Calculated properties

Ca2Ga4SnGe (Cmmm, No. 65); PET-MAD-S 1.6 (machine-learned potential); mixing energy relative to CaGa2Sn and CaGa2Ge in the P4/mmm structure 5.411 meV atom⁻¹